First-principles data

compound; space group; system; functional; surface energy [J/m2]
ordered Hf0.5Ti0.5B2; I-4m2; (1 0 0) slab, 4.8 Å slab; SevenNet-0+D3(BJ) (machine-learned potential); 3.77